Simulation summary

transition-state theory on r2SCAN+rVV10 predicts that a single Co adatom on a single pseudomorphic layer of Cu on Mo(110) (remark: not checked against measurements; the adatom is metastable, as it's lower once it enters or rearranges the surface; it's partly embedded in the top layer; the added element's arrangement is assumed) has a jump rate per path along the easiest diffusion direction at 25 °C of 250 s⁻¹, a jump rate per path along the easiest diffusion direction at 100 °C of 30000 s⁻¹, a jump rate per path along the easiest diffusion direction at 250 °C of 7.2e+06 s⁻¹ and a jump rate per path along the easiest diffusion direction at 400 °C of 1.5e+08 s⁻¹. scalar-relativistic r2SCAN gives the isolated neutral O–Kr diatomic system (screened-to-unscreened ratio of the internuclear potential, for the lowest state found) (remark: not checked against measurements) a screening function at r = 0.45 Å of 0.0896, a screening function at r = 0.5 Å of 0.0739, a screening function at r = 0.6 Å of 0.0517, a screening function at r = 0.7 Å of 0.0362, a screening function at r = 0.8 Å of 0.0245 and a screening function at r = 0.9 Å of 0.0160. HSE06 gives an O vacancy holding one H in amorphous In-Ga oxide (In:Ga = 3:1) (remark: a learned potential made the glass; not checked against measurements) a std. dev. of ΔEr per H over sites, vacancy filled from H₂ gas, charge 0 when empty and +1 when filled, Fermi level at the conduction band minimum of 0.22 eV and a std. dev. of ΔEr per H over sites, vacancy filled from H₂ gas, charge +2 when empty and +1 when filled, Fermi level at the conduction band minimum of 0.49 eV. HSE06 on r2SCAN geometries predicts that an O atom (bonded to 1 In and 2 Ga; to 1 In, 2 Ga and 1 Zn without the defect; 2.85 Å from the defect) at interstitial H (charge -1; as a hydroxyl; nearest metals Ga at 2.4 Å, Zn at 2.5 Å, Ga at 2.7 Å, In at 2.9 Å and Zn at 3.0 Å) in amorphous InGaZnO4 of low density (5.53 g/cm³) (remark: such values missed their lab check; a learned potential made the glass; metals trap two of the electrons, and in HSE06 such forms are almost never as stable as charge +1; includes a lasting rearrangement of the glass; the sign means little, as η is near 1) has a ¹⁷O quadrupole coupling constant (C_Q) of 4.60 MHz. r2SCAN gives a 180° wall with an (010) wall plane in the polar o-phase (Pca2_1) of HfO₂ (tetragonal pattern unchanged across the wall, polar layers staggered by half a cell, nonpolar axes a and b strained by -1.5% and 0%, respectively) (remark: not checked against measurements) a domain wall formation energy per unit area of 385.1 mJ/m², an Eb for whole-wall migration by one step, oxygen staying within its cation tetrahedron of 113.4 mJ/m² and a polarization change across the domain wall, O staying in its cation tetrahedron of 109.4 μC/cm2. PBEsol predicts that the (203)[010] symmetric tilt GB in C11b-structured MoSi₂ (remark: not checked against measurements) has an interfacial work of separation of 3.53 J/m². HSE06-D3(BJ)//r2SCAN+rVV10 with a CCSD(T) cluster correction predicts that the reaction PH3(g) → PH2* + H* (dissociative adsorption) at the two atoms of one dimer (bare Si and bare Si) on otherwise bromine-terminated Si(001) 2x1 surface (2.36 nm² surface cell) (remark: r2SCAN+rVV10 missed its lab check on barriers) has an Ea (relative to the adsorbed state) of 0.88 eV, a transition state energy with respect to the isolated reactants of -0.58 eV and a reverse activation barrier Ea(rev) of 1.91 eV. ωB97M-V//ωB97X-D3(BJ) gives the gas-phase dissociative ionization e⁻ + MoO2ClBr → MoO2Br + Cl⁺ + 2 e⁻ (remark: not checked against measurements) a 0 K thermochemical limit for the reaction of 17.09 eV. B2GP-PLYP-D3(BJ)//ωB97X-D3(BJ) gives the reaction TiHCl(g) → TiH(g) + Cl(g) (remark: not checked against measurements) a dissociation energy at 0 K of 4.92 eV. ωB97X-D3(BJ) predicts that gaseous WF4(OH) (name: tetrafluoro(hydroxo)tungsten) has a θ_max(F–W–O) of 113 °. rev-vdW-DF2 gives the reaction Sc(CH3NC(CH3)NCH2)* → Sc* + CH3NC(CH3)NCH2* on Al/Sc-terminated Al3Sc(111) precovered with 12.1 N per nm² (surface cell area 1.16 nm²) (remark: this method missed its lab check on clean surfaces' barriers; the layer has a lower arrangement that the search missed; the surface itself rearranges; counts from the reactant's rearranged layer; the top may be too high, as its layer is in a higher form than the reactant's; may include a further rebuilding of the surface; only an estimate, as no saddle converged; it binds differently on the clean surface; the clean surface's value is doubtful) a coverage-induced shift of the transition-state energy from its clean-surface value, both relative to the gas phase of -2.26 eV. scalar-relativistic r2SCAN predicts that an isolated pair of neutral Be and Os atoms (lowest electronic state found, relative to the separate atoms) (remark: not checked against measurements; lacks spin-orbit coupling, which matters here) has a V(r = 1.3 Å) of 7.476 eV, a V(r = 1.4 Å) of 3.521 eV, a V(r = 1.5 Å) of 0.991 eV, a V(r = 1.6 Å) of -0.592 eV and a V(r = 1.8 Å) of -2.059 eV.